DFT results

crystal; case; theory; remark; lower limit of log10 of the uptake rate on oxidised Mo over that on SiO2 (150 °C); upper limit of log10 of the uptake rate on oxidised Mo over that on SiO2 (150 °C)
amorphous MoO3 with 4.1 OH per nm² (a model of molybdenum's native oxide) versus amorphous SiO2 with 4.1 OH per nm²; "initial uptake of tricarbonyl(trimethylenemethane)ruthenium after the inhibitor acetic acid (100 Pa; a full layer wherever it stays), precursor at 10 Pa"; transition-state theory on optB88-vdW//r²SCAN+rVV10 (no better than guessing on published processes); "r2SCAN+rVV10 missed its lab check on sticking probabilities; first steps on ideal surfaces, not a film's selectivity; one patch of a glass that a learned potential made; the limits are for a further step that takes 1 s or no time; the reference surface relaxed to a lower form; the slab has a lower form; this approach missed its lab check on selectivity; uptake on SiO2 may be too high; uptake on oxidised Mo is rough"; 0.5; 2.1